First-principles data

Crystal; Space group; System; Functional; Remark; Result
HfVO4; P21/c; uniaxial strain ∥ [010]: -1.6%; DFT (PBEsol); doubtful: the average over energy may be far from the value at the Fermi level itself, and can even change the other way; spin polarisation near the Fermi level 95.61 %
CoNiGeSi; P4mm; on the lattice of PtNiGeSi; rSCAN; doubtful; spin polarisation near the Fermi level -40.47 %
GdZn; Pm-3m; at 4 GPa; DFT (PBE); -; "spin polarisation near the Fermi level 13.20 %; largest spin moment on one atom 6.930 μB"
MnPtNi6; Fm-3m; -; WC; doubtful; spin polarisation near the Fermi level -44.19 %